Calculated properties

MACE-MPA-0 (machine-learned potential) gives Ni2AuCu [P4mm] an elastic constant C44 of 80.84 GPa, a Poisson's ratio (Hill average) of 0.348, a longitudinal speed of sound in a polycrystal of 4.389 km/s, a transverse speed of sound in a polycrystal of 2.118 km/s and an elastic Debye temperature of 300.6 K.
PET-OMat-S (machine-learned potential) gives Ti4ZnGe7 [I-4m2] an elastic constant C44 of 72.20 GPa and a Poisson's ratio (Hill average) of 0.244.
PET-OMAD-S (machine-learned potential) predicts that rhombohedral Pb3MgS4 [R-3m] has an elastic constant C44 of 42.73 GPa, a Poisson's ratio (Hill average) of 0.304, a longitudinal speed of sound in a polycrystal of 3.695 km/s, a transverse speed of sound in a polycrystal of 1.961 km/s and an elastic Debye temperature of 227.6 K.
MEAM (force field) gives PdNi3 [P4/mmm] an elastic constant C44 of 107.3 GPa, a Poisson's ratio (Hill average) of 0.316, a longitudinal speed of sound in a polycrystal of 5.466 km/s, a transverse speed of sound in a polycrystal of 2.833 km/s and an elastic Debye temperature of 412.1 K.